Computed values

B3LYP-D4/C-PCM with 12 explicit outer waters gives the [Ce(NO3)(OH)(H2O)6]⁺ cation in water (tricapped trigonal prismatic, doublet, ligand bound by 2 O; ligand, in any protonation state: nitrate) a mean Ce–O_ligand bond distance of 2.809 angstrom, a mean Ce–OH bond distance of 2.361 angstrom, a Ce–water bond distance (avg.) of 2.622 angstrom, a number of solute–H···OH₂ hydrogen bonds to the outer waters of 11 and a count of accepted hydrogen bonds from outer-sphere water of 8.
B3LYP-D4/C-PCM with 12 explicit outer waters predicts that [Ce(HO2)2(OH)(H2O)3] in water (capped trigonal prismatic, doublet, ligand bound by 2 O and 1 OH, protonated at O and coordinated O; ligand, in any protonation state: peroxide) has a mean Ce–O_ligand bond distance of 2.439 angstrom, a mean bond length from Ce to the ligand's OH of 2.573 Å, a mean Ce–OH bond distance of 2.342 angstrom, a Ce–water bond distance (avg.) of 2.610 angstrom, a number of solute–H···OH₂ hydrogen bonds to the outer waters of 8 and a count of accepted hydrogen bonds from outer-sphere water of 8.